Computed values

crystal	case	theory	remark	result
bare p(2x2) Ge(100) slab with buckled Ge–Ge dimers	band of the rock of CH3 bonded to N (mixed with the rock of CH3 bonded to C; N-C stretch of CH2 bonded to C and N; the higher in wavenumber of 2 such; 6 modes per cell) at the reacting site after the step Hf(NEtMe)4 → Hf(NEtMe)3* + NEtMe*, cell area 1.3 nm²	PBEsol	another conformer than in r2SCAN+rVV10; the product may have lower forms	intensity-weighted harmonic frequency ΣI_iω_i/ΣI_i 1138 1/cm
F at the Σ5 (001) twist grain boundary in fcc Cu	1.56 solute atoms per nm²	r2SCAN	this method missed its lab check	energy change on moving the solute from its most stable bulk Cu site to the most stable segregation site (negative if bound) -0.75 eV